Crystal  Case  Functional  Remark  E$_{des}$(etch product) [eV]
amorphous HfO$_2$ surface with an F coverage of 6.7 nm⁻²  reaction Hf(OCH3)* + 3 F* → Hf vacancy + HfF3(OCH3)(g) at a top Hf atom (originally bonded to 5 F and 1 O), simulation cell with a 1.19 nm² cross-section parallel to the surface  ωB97M-V//r2SCAN+rVV10  not checked against measurements; one patch of a glass that a learned potential made; the surface is metastable, as it has a lower form  4.82
α-AlF$_3$(01$\bar{1}$2) with one extra AlF$_3$ formula unit  reaction Al(py)2* + 3 F* → AlF3(py)2(g) (py = pyridine) at the added Al atom (originally bonded to 5 F), simulation cell with a 1.92 nm² cross-section parallel to the surface  rev-vdW-DF2//r2SCAN+rVV10  not checked against measurements; a state may be metastable; crowded by its periodic images  3.21